* gas-phase dissociative ionization e⁻ + ZnH(hmds) → ZnH⁺ + hmds + 2 e⁻, hmds: bis(trimethylsilyl)amido: ωB97M-V//ωB97X-D3(BJ) (remark: not checked against measurements) 0 K thermochemical threshold energy 11.85 eV
* MFM capacitor at 0 V (ferroelectric: tetragonal P4mm PbTiO3 (001), both electrodes: Pt (001)), 17 cation planes thick, ending in PbO, fcc Pt strained to fit the film, abrupt single-domain model, with Sr in place of all the outermost cations at its top interface, polarized away from the top interface, planes counted from the interface that the polarization points away from: r2SCAN+rVV10 (remark: not checked against measurements) mean net Bader charge on the cations of cation layer 13 1.43 e, mean net Bader charge on the cations of cation layer 14 2.29 e, mean net Bader charge on the cations of cation layer 15 1.43 e, mean net Bader charge on the cations of cation layer 16 2.29 e, mean net Bader charge on the cations of cation layer 17 1.18 e
* layered hexagonal (held flat) Al0.67Sc0.33N with B on 8.33% of the cation sites, clamped to the wurtzite phase's (0001) plane at -2% biaxial strain, one quasi-random Al28Sc16B4N48 cell: r2SCAN+rVV10 average QTAIM atomic charge of Al 2.51 e, average QTAIM atomic charge of Sc 1.86 e, average QTAIM atomic charge of B 2.27 e, average QTAIM atomic charge of N -2.27 e
* isolated neutral Ne–Cs atom pair, lowest electronic state found: scalar-relativistic r2SCAN HOMO energy at 0.6 Å -3.16 eV, HOMO energy at 0.7 Å -2.79 eV, HOMO energy at 0.8 Å -2.25 eV, HOMO energy at 0.9 Å -2.32 eV, HOMO energy at 1 Å -2.32 eV, HOMO energy at 1.1 Å -2.31 eV
* amorphous InGaZnO4 of low density (4.75 g/cm³), In atom (with a share of the trapped electrons; neighbours O at 2.20 and 2.35 Å; nearest metal Zn at 3.32 Å; 3.19 Å from the defect) at interstitial H (charge -1; as a hydroxyl; nearest metals Ga at 2.5 Å, Zn at 2.5 Å, Ga at 2.9 Å, Zn at 2.9 Å and Zn at 3.2 Å): HSE06 on r2SCAN geometries (remark: such values missed their lab check, which had only other elements; a learned potential made the glass; metals trap two of the electrons, and in HSE06 such forms are almost never as stable as charge +1; includes a lasting rearrangement of the glass) C_Q (e²qQ/h) of ¹¹⁵In -329 MHz, quadrupolar asymmetry 0.84
* isolated slab with 8 metal-atom layers built from bulk ferroelectric Pca21 HfO2 in the (011) orientation, polar axis c, with 1 × (O²⁻ added on the positive face and O²⁻ taken off on the negative face) per 37 Å² cell: one-shot HSE06 on r2SCAN+rVV10 orbitals and geometries (remark: this method missed its lab check; it may have no barrier to the lower form; only metastable; the k-mesh can miss a band edge) ionisation energy from the bulk band edge (polarisation's positive face) 8.12 eV, ionisation energy I from bulk Ev at the surface with negative bound charge 6.44 eV
* bond scission of adsorbed Al(CH3)2 that gives Al(CH3)* and CH3* on the Al-terminated (100) surface of RuAl: harmonic transition-state theory on r2SCAN+rVV10//rev-vdW-DF2 (remark: the same calculation in rev-vdW-DF2 missed its lab check on barriers) log10 k_fwd (s⁻¹) at 200 °C 2.8, log10 k_fwd (s⁻¹) at 300 °C 4.5, log10 k_fwd (s⁻¹) at 400 °C 5.7, log₁₀(k_−1/s⁻¹), reverse step, per site with θ = 1 for each reacting adsorbate, T = 300 °C 9.6
* amorphous gallium-zinc oxide (2:1 Ga:Zn), O atom (neighbours Ga at 1.89 Å (which has 4 O), Ga at 1.91 Å (4 O), Ga at 1.96 Å (5 O); 2.47 Å from the defect) at an O vacancy (charge +2; the missing O was bonded to 3 Ga; nearest metals Ga at 2.2 Å, Ga at 2.2 Å, Ga at 2.8 Å, Ga at 3.3 Å and Zn at 3.4 Å): r2SCAN ΔSCF (remark: not checked against measurements; a learned potential made the glass; includes a lasting rearrangement of the glass; without the cell's charged background, about 0.2 eV higher per unit of positive charge) O 1s core-level binding energy shift relative to the O average in the defect-free film 0.18 eV